Computed values

1. cubic NiAuAgIn (F-43m, No. 216): PBEsol volume 16.0 Å³ per atom
2. orthorhombic Y2OsNiGe4 (Amm2, No. 38): r2SCAN (remark: without LO-TO splitting) highest zone-center phonon frequency 292 cm⁻¹
3. tetragonal VNb2Mn3 (I4/mmm, No. 139): BEEF-vdW volume 13.6 Å³ per atom
4. orthorhombic GaVO4 (Cmcm, No. 63), lattice fixed to that of AlVO4: PBEsol (remark: doubtful) mean electron effective mass 2.74 electron masses
5. rhombohedral Ti2SiN (R-3m, No. 166): rev-vdW-DF2 (remark: doubtful: it includes the strain energy of another functional's geometry) formation energy -1.22 eV per atom
6. cubic GaSb (Pa-3, No. 205), (111)-plane biaxial strain: +0.8%: r2SCAN volume 26.8 Å³ per atom
7. monoclinic Zr2V2B3 (C2/m, No. 12), (010)-plane biaxial strain: -1%: r2SCAN volume 13.5 Å³ per atom
8. B4NPAs2 (P-4m2): PBEsol (remark: doubtful: the gap is so narrow that the bands may be inverted) hole mass (harmonic mean over directions) 0.274 m_e